a shorted capacitor of tetragonal (P4mm) BaTiO3 (001) on SrO-ended SrRuO3(001) and under Ag(001), 17 cation planes thick, ending in TiO2, cubic perovskite SrRuO3 and fcc Ag strained to fit the film, abrupt single-domain model, polarized away from the top interface, reached by spontaneous reversal from the opposite polarity, at the interface that the polarization points away from; r2SCAN+rVV10 (remark: not checked against measurements); areal density of contacts between oxygen in the film and silver in the electrode: 12.7 per nm²; length of the shortest contact between oxygen in the film and silver in the electrode: 2.34 angstrom; mean contact distance between the film's oxygen and the electrode's silver atoms: 2.34 angstrom; areal density of contacts between titanium in the film and silver in the electrode: 25.4 per nm²; length of the shortest contact between titanium in the film and silver in the electrode: 3.20 angstrom; mean contact distance between the film's titanium and the electrode's silver atoms: 3.20 angstrom